Simulation summary

According to r2SCAN+rVV10, the reaction HfCl2* + 2 F* → Hf vacancy + HfF2Cl2(g) at a top Hf atom (originally bonded to 6 F; already out on the surface, 6.3 Å from its lattice site) on fluorinated m-HfO2(-111), F areal density 18.3 × 10¹⁴ cm⁻² (in a rebuilt form of the surface, 1.31 nm² cell) (remark: not checked against measurements; the surface has many rebuilt forms, and lower ones may exist; the surface is metastable, as it has a lower form) has a ΔE_des of the etch product of 2.50 eV.
At the ωB97M-V//r2SCAN+rVV10 level, the reaction AlCl* + 2 F* → Al vacancy + AlF2Cl(g) at a top Al atom (originally bonded to 6 F) on six-coordinate site of α-AlF3(01-12) (1.92 nm² cell) (remark: not checked against measurements) shows a ΔE_des of the etch product of 5.42 eV.